Crystal; System; Method; Remark; s-orbital spin population in the atom's PAW sphere [electrons]; α minus β p-electron population in the atom's PAW sphere [electrons]; Atomic d spin population ρd within the PAW radius [electrons]
low-density a-InGaZnO4 (ρ = 5.24 g/cm³); "Ga atom (neighbours O at 1.82, 1.86 and 1.94 Å; nearest metal Zn at 2.83 Å; 1.87 Å from the defect) with the most spin in its sphere at an O vacancy (charge +1; the missing O was bonded to 1 Ga and 2 Zn; nearest metals Ga at 1.9 Å, Zn at 2.3 Å, Zn at 2.3 Å, Zn at 3.1 Å and In at 3.7 Å)"; LAK on r2SCAN geometries; "a learned potential made the glass; this form is never the stable one in HSE06"; 0.144; 0.111; 0.002